{"compound": "C16H12N8Se2", "space_group": "P-1", "method": "r²SCAN+D3(BJ)", "lowest optical phonon at the zone centre (negative if imaginary) [cm⁻¹]": 48.11}
{"compound": "CuNi4Pt5", "space_group": "P4/mmm", "method": "PBEsol", "energy of formation [eV per atom]": -0.10}
{"compound": "LuCa2SbO6", "space_group": "C2/m", "method": "PBEsol", "energy of formation [eV per atom]": -2.79}
{"compound": "SnZrHf2O8", "space_group": "P-42m", "method": "DD-PBE0", "theoretical band gap [eV]": 5.87}